Computed values

Crystal	Space group	Case	Functional	Result
SrPt2In2	P-1	Al substituting for In (4-fold site), 1 in 12	MACE-MPA-0 (machine-learned potential)	ΔE_sub -0.47 eV
orthorhombic Ba1 Ni1 O2	Cmcm	In_Ni defect, 1 in 8	HSE06	theoretical ε(lowest unoccupied) − ε(highest occupied) 1.526 eV; total magnetic moment per cell 1 μB; max. atomic spin moment m_s 0.554 μB